Simulation summary

trigonal BaMgAsH [P3m1] was studied in PET-OMat-S (machine-learned potential), where its G$_{Hill}$ equals 24.58 GPa, its aggregate Young's modulus Y (VRH) equals 59.92 GPa, its single-crystal elastic constant C11 equals 88.19 GPa, its single-crystal elastic constant C12 equals 35.89 GPa, its single-crystal elastic constant C13 equals 19.34 GPa and its single-crystal elastic constant C33 equals 35.37 GPa.